crystal & system & functional & remark & result \\
\hline
N2 adsorbate on the unpassivated Ta-terminated θ-TaN(0001) surface & molecularly adsorbed at 1.12 per nm² & RPBE & the surface is metastable, as it has a lower form & shortest bond from adsorbate N to surface Ta 2.13 Å \\
N2O on clean Ta(110) & molecularly adsorbed at 0.81 per nm² & r2SCAN+rVV10 & at best metastable, as a reacted form is lower in r2SCAN+rVV10 & shortest bond from adsorbate N to surface Ta 2.06 Å; shortest bond from adsorbate O to surface Ta 2.13 Å; largest change in N-N bond length on adsorption 0.226 Å; largest change in N-O bond length on adsorption 0.210 Å \\